an O vacancy near the interface of amorphous Al2O3 on amorphous SiO2, 4.5 Å into the amorphous SiO2 from interface 2, at a site bonded to 2 Si / DFT-HSE06 (remark: one site in one model; shallow levels aren't counted) / stable charge with the Fermi level at the VBM of amorphous Al2O3 2 e / stable charge with the Fermi level at the CBM of amorphous Al2O3 0.00 e